Relaxed structures from a DFT study of interstitial H near the interface of nitrided SiO2 on the polar faces of 4H-SiC

They can include metastable forms and reference structures, such as a clean host or a free molecule. Learned potentials proposed many of the starting structures, and made any amorphous part.

A periodic cell (C83H4N13O62Si122, charge +1), relaxed in r2SCAN:
284
Lattice="11.0972 0 0 -0.4268 11.089 0 -0.4669 -0.38 26.8402" pbc="T T T"
Si 5.908 4.863 0.473
C 7.992 0.741 0.572
C 2.059 2.089 0.705
C 3.315 7.311 0.738
C 0.213 7.973 0.686
C 10.144 2.966 0.822
C 6.375 6.71 0.765
N 5.03 1.423 0.935
C 1.248 5.088 0.886
N 8.399 8.837 0.909
N 5.42 9.606 0.898
N 10.564 11.007 0.915
N 7.104 3.679 1.029
N 4.257 4.35 0.964
N 9.263 5.861 1.022
N 2.473 10.279 0.952
Si 9.744 1.166 1.326
Si 5.044 7.901 1.341
Si 2.011 8.578 1.331
Si 10.067 9.326 1.308
Si 7.119 10.048 1.277
Si 1.6 0.356 1.369
Si 6.693 1.949 1.375
Si 3.793 2.635 1.354
Si 0.79 3.359 1.426
Si 8.064 7.128 1.416
Si 4.156 10.793 1.373
Si 8.802 4.181 1.451
Si 2.98 5.556 1.451
Si -0.135 6.28 1.474
C 9.697 1.159 3.23
C 4.996 7.821 3.242
C 2.003 8.527 3.236
C 10.142 9.27 3.223
C 7.144 10.055 3.206
C 1.593 0.407 3.258
C 6.731 1.886 3.261
C 3.724 2.63 3.257
C 0.766 3.357 3.299
C 8.858 4.111 3.316
C 2.895 5.585 3.315
C -0.103 6.314 3.327
C 8.003 7.093 3.294
C 4.155 10.771 3.262
C 5.874 4.851 3.588
Si 6.291 0.161 3.895
Si 3.296 0.898 3.898
Si 0.315 1.63 3.896
Si 8.429 2.377 3.908
Si 5.431 3.077 3.902
Si 2.465 3.854 3.928
Si 10.577 4.586 3.934
Si 7.623 5.369 3.928
Si 4.566 6.125 3.92
Si 1.6 6.819 3.919
Si 9.714 7.571 3.92
Si 6.714 8.328 3.884
Si 3.711 9.048 3.887
Si 0.736 9.767 3.885
Si 8.854 10.512 3.863
C 6.287 0.162 5.792
C 3.3 0.901 5.792
C 0.312 1.63 5.786
C 8.426 2.373 5.797
C 5.441 3.118 5.815
C 2.455 3.857 5.809
C 10.563 4.593 5.811
C 7.569 5.347 5.831
C 4.59 6.085 5.827
C 1.598 6.816 5.807
C 9.702 7.563 5.804
C 6.708 8.309 5.787
C 3.717 9.035 5.789
C 0.739 9.761 5.782
C 8.849 10.503 5.767
Si 1.591 0.394 6.409
Si 9.705 1.129 6.407
Si 6.726 1.875 6.43
Si 3.725 2.62 6.425
Si 0.743 3.354 6.421
Si 8.856 4.098 6.419
Si 5.862 4.846 6.443
Si 2.872 5.584 6.429
Si -0.117 6.329 6.425
Si 7.995 7.087 6.433
Si 5.006 7.823 6.432
Si 2.016 8.54 6.437
Si 10.131 9.284 6.425
Si 7.143 10.026 6.421
Si 4.15 10.758 6.427
C 1.592 0.387 8.286
C 9.699 1.126 8.283
C 6.714 1.886 8.315
C 3.742 2.626 8.3
C 0.744 3.358 8.298
C 8.835 4.112 8.29
C 5.857 4.843 8.323
C 2.886 5.585 8.306
C -0.126 6.331 8.298
C 7.99 7.065 8.322
C 5 7.799 8.319
C 2.012 8.533 8.33
C 10.128 9.282 8.314
C 7.136 10.017 8.31
C 4.147 10.751 8.318
Si -0.109 -0.085 8.948
Si 7.997 0.649 8.947
Si 2.038 2.099 8.899
Si 10.102 2.856 8.88
Si 1.167 5.116 8.904
Si 9.276 5.827 8.948
Si 5.005 1.387 8.952
Si 7.14 3.614 8.951
Si 4.152 4.349 8.961
Si 6.28 6.569 8.958
Si 3.294 7.303 8.97
Si 0.299 8.044 8.966
Si 8.422 8.796 8.953
Si 5.428 9.519 8.958
Si 2.436 10.257 8.966
C 10.089 2.856 10.728
C -0.106 -0.078 10.849
C 7.993 0.652 10.84
C 4.998 1.386 10.841
C 2.048 2.089 10.757
C 7.144 3.616 10.841
C 1.169 5.127 10.763
C 9.275 5.82 10.846
C 6.279 6.565 10.849
C 8.42 8.797 10.842
C 4.151 4.348 10.863
C 3.284 7.291 10.872
C 0.283 8.037 10.87
C 5.419 9.502 10.853
C 2.427 10.249 10.871
Si 0.736 3.354 11.164
Si 1.591 0.411 11.514
Si 9.712 1.162 11.455
Si 6.705 1.891 11.455
Si 3.709 2.62 11.472
Si 8.869 4.084 11.46
Si 5.868 4.841 11.492
Si 2.849 5.561 11.503
Si -0.119 6.297 11.506
Si 7.994 7.067 11.454
Si 4.99 7.771 11.509
Si 1.988 8.516 11.501
Si 10.123 9.299 11.493
Si 7.125 10.016 11.467
Si 4.144 10.743 11.47
C 0.733 3.347 12.89
C 6.688 1.898 13.319
C 7.997 7.074 13.314
C 7.115 10.022 13.349
C 9.726 1.187 13.352
C 3.689 2.627 13.374
C 8.901 4.066 13.379
C 5.903 4.845 13.401
C 2.825 5.52 13.433
C 4.969 7.738 13.428
C 1.968 8.503 13.381
C 10.113 9.328 13.4
C 4.139 10.725 13.353
C 1.589 0.431 13.495
C -0.13 6.271 13.454
Si 6.259 0.17 13.949
Si 0.36 1.853 13.913
Si 2.217 3.753 13.902
Si -0.374 4.403 13.922
Si 7.657 5.348 13.941
Si 3.683 8.999 13.943
Si 3.331 0.899 13.999
Si 8.405 2.372 13.952
Si 5.424 3.139 13.999
Si 9.673 7.601 13.979
Si 6.699 8.279 13.988
Si 8.806 10.568 13.965
Si 4.55 5.975 14.069
Si 1.567 6.75 14.09
Si 0.718 9.758 14.088
C 0.742 3.317 15.206
H 6.708 8.277 15.468
O 3.626 0.969 15.617
O 8.382 2.194 15.591
O 7.922 5.477 15.556
O 3.483 8.959 15.564
O 8.555 10.747 15.601
N 6.301 0.405 15.688
O 4.537 5.673 15.704
N 9.484 7.801 15.688
N 5.375 3.099 15.755
N 0.732 9.44 15.834
N 1.628 6.808 15.861
Si 7.915 0.754 16.22
Si 5.048 1.451 16.276
H 0.73 3.29 16.296
Si 2.133 8.447 16.308
Si 8.959 6.344 16.453
Si 4.994 4.485 16.742
O 10.334 5.462 16.685
Si -0.63 8.795 16.72
Si 0.597 6.26 17.164
O 6.089 5.171 17.731
O 0.021 7.685 17.724
O 7.885 0.851 17.801
O 3.888 3.893 17.815
O 8.186 6.78 17.775
O 2.602 8.408 17.83
O 4.859 1.457 17.878
O 9.765 9.7 17.861
Si 6.834 6.351 18.545
O 1.145 5.65 18.584
Si 3.958 2.534 18.71
O 5.909 7.67 18.726
O 0.216 0.669 18.91
O 2.469 1.974 18.975
Si 7.578 0.358 19.305
O 2.02 10.409 19.346
Si 9.973 10.46 19.271
Si 2.433 8.846 19.362
O 5.974 10.326 19.353
Si 1.685 0.727 19.6
Si 5.488 8.827 19.785
O 8.518 10.789 19.821
O 7.382 5.81 19.959
O 10.088 6.142 20.044
Si 0.625 6.375 19.983
O 3.895 8.771 20.041
O 4.678 2.683 20.131
O 1.369 7.839 20.066
O 7.368 1.697 20.18
O -0.414 9.793 20.61
Si 8.759 5.502 20.751
O 8.777 3.879 20.958
O 1.437 0.813 21.214
O 6.185 8.436 21.188
Si 7.796 2.666 21.416
O 1.117 5.688 21.361
Si 5.004 2.382 21.672
Si 0.202 10.642 21.874
O 6.366 3.223 21.997
O 5.408 0.868 22.128
O 8.634 6.194 22.199
O 7.598 10.371 22.223
O 3.615 2.641 22.461
O 8.578 1.803 22.553
Si 6.608 9.15 22.557
O 10.521 0.055 22.809
O 1.239 9.85 22.85
Si 8.959 0.304 23.04
Si 1.172 5.691 22.963
O 1.491 4.144 23.322
O 5.334 9.705 23.379
O 6.422 5.611 23.477
Si 7.731 6.552 23.466
O 2.297 6.719 23.511
O 7.346 8.102 23.498
Si 5.28 0.139 23.572
Si 2.889 3.425 23.657
O -0.174 6.128 23.741
O 3.927 4.619 23.89
O 3.731 0.125 23.956
Si 2.055 10.239 24.204
Si 5.165 5.435 24.449
O 8.632 0.003 24.619
O 4.622 6.961 24.739
O 6.141 0.854 24.774
O 8.544 6.38 24.846
Si 3.034 7.34 24.795
O 2.552 2.493 24.946
O 2.655 8.902 24.89
Si 10.083 6.018 25.114
O 1.535 0.026 25.194
O -0.099 2.044 25.235
O 8.253 2.378 25.383
Si 7.594 0.869 25.522
O 10.044 4.431 25.493
Si 1.407 1.581 25.661
O 5.608 4.518 25.706
Si 9.738 2.882 25.834
O -0.339 7.147 26.119
O 2.552 6.621 26.181
H 0.833 4.717 26.636
H 6.028 6.65 26.563

A periodic cell (C83H4N13O62Si122, net moment 1 μB), relaxed in HSE06:
284
Lattice="11.0972 0 0 -0.4268 11.089 0 -0.4669 -0.38 26.8402" pbc="T T T"
Si 5.903 4.853 0.513
C 7.998 0.733 0.586
C 2.061 2.086 0.719
C 0.208 7.967 0.7
C 10.144 2.962 0.841
C 6.372 6.708 0.793
C 3.314 7.312 0.752
C 1.244 5.088 0.904
N 8.397 8.834 0.934
N 5.42 9.605 0.922
N 10.565 11.002 0.937
N 5.031 1.419 0.954
N 7.113 3.662 1.01
N 4.243 4.34 0.953
N 9.259 5.859 1.042
N 2.472 10.275 0.973
Si 9.745 1.161 1.347
Si 10.065 9.322 1.332
Si 7.119 10.045 1.302
Si 1.601 0.353 1.39
Si 6.696 1.952 1.39
Si 3.796 2.639 1.374
Si 0.789 3.357 1.445
Si 8.06 7.125 1.449
Si 5.043 7.9 1.372
Si 2.008 8.574 1.354
Si 4.158 10.794 1.4
Si 8.79 4.176 1.47
Si 2.984 5.547 1.466
Si -0.142 6.275 1.498
C 9.697 1.16 3.246
C 10.143 9.27 3.241
C 7.143 10.058 3.223
C 1.595 0.41 3.275
C 6.729 1.889 3.269
C 3.727 2.633 3.268
C 0.766 3.358 3.314
C 8.852 4.115 3.328
C 2.899 5.588 3.325
C -0.105 6.316 3.346
C 8.003 7.093 3.317
C 4.992 7.823 3.263
C 2.002 8.527 3.253
C 4.154 10.773 3.282
C 5.874 4.864 3.515
Si 6.291 0.171 3.905
Si 3.3 0.908 3.909
Si 0.314 1.633 3.907
Si 8.423 2.382 3.918
Si 5.439 3.11 3.913
Si 2.469 3.859 3.937
Si 10.569 4.586 3.943
Si 7.595 5.366 3.948
Si 4.583 6.111 3.937
Si 1.604 6.815 3.929
Si 9.709 7.57 3.935
Si 6.711 8.328 3.899
Si 3.713 9.047 3.902
Si 0.736 9.769 3.897
Si 8.852 10.514 3.876
C 6.287 0.164 5.802
C 3.3 0.905 5.802
C 0.311 1.633 5.796
C 8.423 2.377 5.806
C 5.441 3.113 5.811
C 2.459 3.86 5.817
C 10.563 4.593 5.82
C 7.578 5.353 5.833
C 4.585 6.095 5.827
C 1.598 6.818 5.817
C 9.702 7.565 5.817
C 6.706 8.309 5.8
C 3.716 9.037 5.801
C 0.738 9.764 5.792
C 8.847 10.505 5.777
Si 1.592 0.397 6.411
Si 9.7 1.134 6.41
Si 6.717 1.884 6.434
Si 3.737 2.626 6.428
Si 0.747 3.359 6.424
Si 8.848 4.108 6.425
Si 5.863 4.849 6.431
Si 2.883 5.589 6.434
Si -0.117 6.329 6.426
Si 7.992 7.078 6.44
Si 5.002 7.815 6.438
Si 2.015 8.54 6.44
Si 10.129 9.285 6.429
Si 7.139 10.025 6.425
Si 4.149 10.76 6.429
C 1.591 0.388 8.289
C 9.697 1.126 8.286
C 6.714 1.885 8.32
C 3.74 2.627 8.303
C 0.743 3.359 8.303
C 8.836 4.111 8.294
C 5.856 4.844 8.32
C 2.883 5.585 8.309
C -0.126 6.331 8.3
C 7.989 7.068 8.329
C 4.998 7.802 8.325
C 2.011 8.534 8.335
C 10.127 9.284 8.319
C 7.134 10.018 8.315
C 4.146 10.752 8.323
Si -0.11 -0.083 8.944
Si 7.994 0.652 8.944
Si 5.004 1.39 8.948
Si 2.041 2.1 8.895
Si 10.099 2.859 8.877
Si 7.138 3.616 8.945
Si 1.169 5.118 8.9
Si 9.275 5.826 8.944
Si 4.151 4.35 8.956
Si 6.278 6.569 8.954
Si 3.293 7.302 8.967
Si 0.297 8.043 8.963
Si 8.419 8.795 8.95
Si 5.426 9.518 8.956
Si 2.435 10.258 8.962
C 10.087 2.853 10.723
C -0.107 -0.078 10.847
C 7.992 0.652 10.838
C 4.996 1.385 10.838
C 2.047 2.086 10.753
C 7.142 3.617 10.837
C 1.167 5.127 10.758
C 9.274 5.818 10.843
C 6.277 6.564 10.847
C 8.418 8.798 10.84
C 4.15 4.348 10.86
C 3.282 7.289 10.87
C 0.28 8.036 10.868
C 5.418 9.502 10.852
C 2.424 10.248 10.869
Si 0.734 3.353 11.148
Si 9.711 1.162 11.445
Si 6.703 1.892 11.443
Si 8.868 4.081 11.448
Si 7.992 7.066 11.441
Si 1.59 0.413 11.505
Si 3.707 2.62 11.461
Si 5.867 4.84 11.483
Si 2.847 5.559 11.494
Si -0.12 6.294 11.496
Si 4.988 7.769 11.499
Si 1.986 8.514 11.49
Si 10.12 9.299 11.483
Si 7.123 10.017 11.457
Si 4.142 10.743 11.46
C 0.731 3.345 12.871
C 9.726 1.186 13.343
C 6.685 1.898 13.309
C 7.997 7.074 13.303
C 7.111 10.022 13.338
C 4.136 10.723 13.344
C 3.686 2.628 13.364
C 8.902 4.064 13.367
C 5.903 4.844 13.394
C 2.822 5.516 13.427
C -0.132 6.267 13.446
C 4.967 7.734 13.42
C 1.964 8.5 13.373
C 10.109 9.327 13.391
C 1.586 0.43 13.486
Si 6.256 0.171 13.932
Si 0.358 1.856 13.894
Si 8.404 2.369 13.935
Si 2.21 3.75 13.883
Si -0.374 4.397 13.902
Si 7.659 5.347 13.925
Si 3.68 8.996 13.928
Si 8.801 10.568 13.95
Si 3.329 0.9 13.982
Si 5.42 3.138 13.984
Si 9.673 7.598 13.963
Si 6.698 8.279 13.97
Si 4.548 5.97 14.057
Si 1.563 6.746 14.078
Si 0.715 9.757 14.069
C 0.738 3.314 15.184
H 6.711 8.279 15.45
O 7.934 5.477 15.539
O 3.477 8.952 15.549
O 3.625 0.97 15.6
O 8.378 2.193 15.574
O 8.547 10.748 15.584
N 6.297 0.409 15.671
N 5.371 3.098 15.743
O 4.534 5.664 15.693
N 9.488 7.798 15.675
N 0.729 9.437 15.815
N 1.622 6.806 15.852
Si 7.909 0.756 16.194
Si 5.044 1.453 16.254
H 0.724 3.285 16.272
Si 2.123 8.445 16.283
Si 8.964 6.342 16.435
Si 4.995 4.481 16.728
O 10.336 5.461 16.681
Si -0.626 8.79 16.7
Si 0.594 6.263 17.156
O 6.091 5.17 17.716
O 0.017 7.685 17.711
O 7.881 0.85 17.776
O 3.902 3.891 17.815
O 8.185 6.774 17.755
O 2.584 8.426 17.808
O 9.788 9.703 17.845
O 4.855 1.455 17.856
Si 6.841 6.343 18.53
O 1.137 5.656 18.58
Si 3.96 2.525 18.697
O 5.917 7.659 18.722
O 0.217 0.675 18.893
O 2.467 1.971 18.949
Si 7.58 0.348 19.273
Si 2.427 8.851 19.34
O 5.98 10.315 19.319
O 2.017 10.413 19.348
Si 9.98 10.464 19.253
Si 1.682 0.732 19.585
Si 5.487 8.824 19.764
O 8.518 10.778 19.785
O 7.395 5.802 19.94
O 10.091 6.135 20.049
Si 0.625 6.38 19.982
O 1.366 7.845 20.046
O 3.894 8.768 20.003
O 4.664 2.648 20.126
O 7.369 1.678 20.157
O -0.411 9.818 20.602
Si 8.763 5.48 20.739
O 8.783 3.854 20.911
O 1.429 0.835 21.194
O 6.168 8.455 21.175
Si 7.798 2.652 21.385
O 1.116 5.72 21.371
Si 5.01 2.383 21.669
Si 0.2 10.669 21.866
O 6.375 3.232 21.95
O 5.426 0.884 22.15
O 8.625 6.133 22.201
O 7.624 10.356 22.209
O 8.564 1.795 22.531
O 3.635 2.661 22.466
Si 6.62 9.149 22.543
O 10.52 0.08 22.796
O 1.24 9.887 22.841
Si 8.956 0.306 23.036
Si 1.176 5.696 22.975
O 1.506 4.147 23.296
O 5.364 9.717 23.378
O 6.418 5.602 23.504
Si 7.733 6.529 23.465
O 2.297 6.718 23.529
O 7.357 8.079 23.452
Si 5.299 0.143 23.587
Si 2.897 3.432 23.664
O -0.164 6.116 23.767
O 3.928 4.624 23.915
O 3.748 0.123 23.95
Si 2.06 10.255 24.201
Si 5.162 5.44 24.483
O 8.624 -0.002 24.607
O 4.619 6.968 24.741
O 6.153 0.847 24.792
O 8.557 6.389 24.837
Si 3.034 7.349 24.809
O 2.545 2.495 24.938
O 2.652 8.91 24.865
Si 10.085 6.016 25.139
O 1.549 0.039 25.194
O -0.089 2.056 25.252
O 8.275 2.358 25.387
Si 7.606 0.86 25.543
O 10.034 4.431 25.511
Si 1.413 1.588 25.681
O 5.598 4.538 25.739
Si 9.744 2.879 25.861
O -0.351 7.144 26.147
O 2.56 6.658 26.202
H 6.027 6.643 26.591
H 0.822 4.715 26.656

A periodic cell (C83H3N13O62Si122), relaxed in r2SCAN:
283
Lattice="11.0972 0 0 -0.4268 11.089 0 -0.4669 -0.38 26.8402" pbc="T T T"
C 7.986 0.682 0.56
Si 5.9 4.793 0.574
C 2.033 2.047 0.695
C 3.291 7.273 0.742
C 0.195 7.94 0.695
C 10.131 2.931 0.811
N 5.018 1.369 0.919
N 4.21 4.277 0.872
C 1.228 5.056 0.878
N 8.363 8.765 0.916
N 5.411 9.538 0.905
N 2.458 10.242 0.948
N 10.544 10.963 0.91
N 7.115 3.575 0.961
N 9.244 5.819 1.023
C 6.293 6.478 1.19
Si 9.73 1.129 1.321
Si 3.775 2.595 1.327
Si 1.995 8.547 1.345
Si 10.042 9.283 1.315
Si 7.104 9.997 1.28
Si 1.583 0.322 1.366
Si 6.689 1.896 1.359
Si 0.772 3.328 1.422
Si 8.774 4.129 1.444
Si 2.974 5.503 1.432
Si 5.012 7.842 1.389
Si 4.145 10.75 1.374
Si -0.153 6.246 1.478
Si 8.048 7.06 1.465
C 9.689 1.149 3.225
C 6.719 1.881 3.242
C 3.725 2.631 3.228
C 1.993 8.518 3.244
C 10.135 9.262 3.227
C 7.134 10.05 3.207
C 1.589 0.4 3.254
C 0.757 3.348 3.293
C 8.838 4.107 3.307
C 2.904 5.577 3.296
C -0.109 6.304 3.328
C 8.019 7.1 3.338
C 4.971 7.839 3.286
C 4.144 10.764 3.26
C 5.89 4.939 3.381
Si 5.444 3.148 3.836
Si 6.28 0.167 3.888
Si 3.298 0.908 3.885
Si 0.308 1.624 3.889
Si 8.415 2.375 3.897
Si 2.465 3.852 3.911
Si 10.559 4.576 3.927
Si 7.589 5.376 3.933
Si 4.587 6.118 3.92
Si 1.603 6.802 3.911
Si 9.719 7.57 3.936
Si 6.707 8.327 3.9
Si 3.696 9.055 3.905
Si 0.728 9.763 3.884
Si 8.844 10.507 3.862
C 6.281 0.166 5.789
C 3.299 0.908 5.783
C 0.307 1.63 5.782
C 8.421 2.375 5.789
C 5.443 3.136 5.761
C 2.454 3.859 5.796
C 10.558 4.591 5.807
C 7.577 5.353 5.822
C 4.581 6.095 5.814
C 1.597 6.814 5.804
C 9.707 7.564 5.817
C 6.703 8.31 5.799
C 3.707 9.042 5.802
C 0.734 9.764 5.782
C 8.843 10.502 5.768
Si 1.59 0.398 6.4
Si 9.697 1.133 6.4
Si 6.712 1.892 6.407
Si 3.739 2.634 6.401
Si 0.744 3.357 6.411
Si 8.845 4.107 6.415
Si 5.862 4.857 6.419
Si 2.881 5.587 6.423
Si -0.116 6.325 6.421
Si 7.993 7.078 6.434
Si 4.996 7.816 6.432
Si 2.009 8.538 6.435
Si 10.127 9.286 6.425
Si 7.135 10.028 6.419
Si 4.145 10.764 6.423
C 1.591 0.39 8.282
C 9.696 1.129 8.279
C 6.71 1.891 8.303
C 3.743 2.63 8.285
C 0.743 3.36 8.293
C 8.836 4.112 8.288
C 5.855 4.847 8.312
C 2.882 5.585 8.302
C -0.126 6.33 8.298
C 7.989 7.07 8.325
C 4.996 7.803 8.322
C 2.008 8.534 8.331
C 10.125 9.286 8.317
C 7.132 10.021 8.311
C 4.144 10.755 8.318
Si -0.111 -0.08 8.941
Si 7.991 0.656 8.937
Si 5.003 1.394 8.941
Si 2.043 2.104 8.888
Si 10.1 2.861 8.875
Si 7.137 3.618 8.939
Si 4.152 4.352 8.949
Si 1.169 5.117 8.899
Si 9.274 5.827 8.942
Si 8.418 8.798 8.95
Si 6.277 6.571 8.951
Si 3.292 7.302 8.964
Si 0.295 8.044 8.962
Si 5.424 9.521 8.953
Si 2.434 10.26 8.959
C 10.09 2.857 10.725
C -0.107 -0.075 10.847
C 7.991 0.656 10.836
C 4.997 1.389 10.836
C 2.049 2.091 10.751
C 7.142 3.619 10.835
C 1.168 5.127 10.761
C 9.275 5.821 10.845
C 6.278 6.566 10.847
C 8.418 8.801 10.842
C 4.151 4.35 10.859
C 3.282 7.292 10.871
C 0.281 8.039 10.87
C 5.418 9.506 10.852
C 2.426 10.251 10.87
Si 0.736 3.355 11.162
Si 9.712 1.165 11.447
Si 6.704 1.895 11.447
Si 8.868 4.084 11.45
Si 7.993 7.069 11.447
Si 1.592 0.416 11.506
Si 3.708 2.623 11.464
Si 5.868 4.843 11.485
Si 2.848 5.561 11.496
Si -0.119 6.297 11.499
Si 4.989 7.772 11.501
Si 1.987 8.517 11.495
Si 10.121 9.302 11.487
Si 7.124 10.021 11.461
Si 4.143 10.747 11.464
C 0.735 3.347 12.887
C 9.726 1.19 13.349
C 6.687 1.901 13.316
C 7.998 7.076 13.312
C 7.114 10.026 13.348
C 3.689 2.629 13.372
C 8.901 4.068 13.374
C 5.904 4.848 13.4
C 2.826 5.521 13.433
C 4.969 7.74 13.425
C 1.969 8.505 13.38
C 10.113 9.331 13.398
C 4.139 10.729 13.352
C 1.59 0.434 13.495
C -0.129 6.272 13.454
Si 6.258 0.174 13.945
Si 0.36 1.857 13.91
Si 8.406 2.375 13.943
Si 2.215 3.754 13.899
Si -0.373 4.402 13.915
Si 7.659 5.349 13.936
Si 3.685 9.002 13.937
Si 3.331 0.903 13.998
Si 5.423 3.142 13.993
Si 9.675 7.602 13.971
Si 6.699 8.282 13.982
Si 8.806 10.571 13.959
Si 4.551 5.978 14.064
Si 1.568 6.751 14.087
Si 0.719 9.762 14.081
C 0.74 3.319 15.208
H 6.71 8.279 15.463
O 3.627 0.974 15.62
O 8.382 2.2 15.585
O 7.933 5.477 15.553
O 3.488 8.961 15.561
O 8.555 10.751 15.597
N 6.3 0.411 15.688
O 4.541 5.681 15.704
N 9.493 7.801 15.684
N 5.374 3.104 15.754
N 0.737 9.446 15.831
N 1.63 6.812 15.864
Si 7.916 0.76 16.21
Si 5.049 1.459 16.277
H 0.727 3.292 16.298
Si 2.136 8.453 16.302
Si 8.969 6.345 16.446
Si 4.999 4.491 16.735
O 10.342 5.465 16.698
Si -0.624 8.797 16.711
Si 0.603 6.268 17.171
O 6.101 5.17 17.724
O 0.025 7.695 17.727
O 7.892 0.86 17.793
O 3.897 3.907 17.82
O 8.196 6.785 17.769
O 2.603 8.422 17.827
O 9.768 9.71 17.846
O 4.869 1.473 17.884
Si 6.846 6.351 18.535
O 1.15 5.663 18.595
Si 3.974 2.553 18.722
O 5.918 7.669 18.711
O 0.24 0.673 18.892
O 2.486 1.988 18.988
Si 7.592 0.366 19.295
O 5.994 10.328 19.342
Si 9.988 10.47 19.252
Si 2.446 8.857 19.36
O 2.043 10.422 19.355
Si 1.7 0.737 19.601
O 8.965 -0.28 19.808
Si 5.504 8.827 19.77
O 7.396 5.808 19.948
Si 0.639 6.389 19.997
O 3.913 8.775 20.028
O 4.686 2.717 20.146
O 10.1 6.169 20.061
O 1.387 7.851 20.071
O 7.381 1.706 20.169
O -0.401 9.797 20.587
Si 8.771 5.505 20.747
O 8.823 3.878 20.919
O 1.433 0.823 21.212
O 6.205 8.431 21.167
Si 7.838 2.675 21.396
O 1.131 5.704 21.376
Si 5.045 2.446 21.689
Si 0.204 10.639 21.861
O 6.426 3.265 21.978
O 5.416 0.922 22.133
O 8.611 6.163 22.204
O 7.585 10.396 22.188
O 8.613 1.809 22.531
O 3.707 2.785 22.52
Si 6.613 9.163 22.534
O 10.517 0.032 22.795
O 1.243 9.842 22.824
Si 8.959 0.303 23.026
Si 1.2 5.717 22.982
O 5.322 9.719 23.328
O 1.551 4.184 23.352
O 6.371 5.671 23.493
Si 7.715 6.564 23.467
O 2.335 6.747 23.509
O 7.372 8.127 23.471
Si 5.274 0.152 23.555
Si 2.935 3.474 23.75
O -0.156 6.133 23.75
O 3.717 0.139 23.909
O 3.943 4.639 24.169
Si 2.047 10.249 24.183
O 8.616 -0.021 24.594
Si 5.198 5.532 24.58
O 6.133 0.834 24.772
O 8.545 6.387 24.831
O 4.632 7.052 24.816
Si 3.034 7.374 24.819
O 2.543 2.461 24.949
O 2.649 8.932 24.888
Si 10.076 6.007 25.114
O 1.513 0.018 25.164
O -0.11 2.04 25.213
O 8.25 2.341 25.361
Si 7.589 0.837 25.524
O 10.018 4.415 25.472
Si 1.385 1.564 25.66
Si 9.723 2.863 25.829
O 5.772 4.741 25.848
O -0.354 7.131 26.124
O 2.512 6.644 26.177
H 0.808 4.689 26.628
